[r2SCAN] ScTa2Fe9 in R-3m: magnetisation μ0M = 1.32 T, degree of spin polarisation at the Fermi energy = 8 %
[r2SCAN shifted to the HSE06 gap] YBiTeO6 in P-31c: refractive index in the long-wavelength limit = 2.09, high-frequency relative permittivity = 4.36, optical constant n at 589 nm = 2.15, Δn (long-wavelength limit) = 0.071, refractive-index anisotropy at 589 nm = 0.070, V-number = 22